DFT results

[DFT (LDA)] BiInSb2Se6 (space group Cm), two-dimensional crystal, 2 ML (remark: doubtful): ionization potential = 5.51 eV
[DFT (r2SCAN)] NaLuSe2 (space group R-3m), (11-20) surface, 10.0 Å film: ionization potential = 4.92 eV
[hybrid DFT (HSE06)] Sr3SSe2 (space group Immm), (010) surface, 12.3 Å film: ionization potential = 5.07 eV
[DFT (r2SCAN)] SrCuBiS3 (space group P21/m), (010)-oriented surface, 7.9 Å slab: ionization potential = 4.49 eV
[HISS] K2CuNbSe4 (space group Fddd), (100)-oriented surface, 5.7 Å slab: ionization potential = 4.55 eV
[r²SCAN+D3(BJ)] Sn3GeSSe7 (space group Cm), two-dimensional crystal, 2 ML (remark: doubtful): ionization potential = 6.15 eV
[vdW-DF-cx] Li2PbO3, (010)-oriented film, about 14 Å thick, with zirconium in place of the outermost lead: ionization potential = 5.46 eV
[DFT (r2SCAN)] ordered Hg0.4Zn0.6Te (space group I-4m2), (100)-oriented surface, 6.6 Å slab: ionization potential = 5.08 eV
[DFT-PBEsol] NbN (space group I41md), (110)-oriented surface, 7.1 Å slab: ionization potential = 2.82 eV
[DFT-PBEsol] YCuS2 (space group Pnma), (100) surface, 13.3 Å film: ionization potential = 5.45 eV
[r²SCAN+rVV10] Ca2CrNbO6 (space group P21/c), (010)-oriented surface, 11.0 Å slab (remark: not the ground state): ionization potential = 4.74 eV
[hybrid DFT (HSE06)] rock-salt SrS (space group Fm-3m), (001) surface, 9.0 Å film: ionization potential = 5.12 eV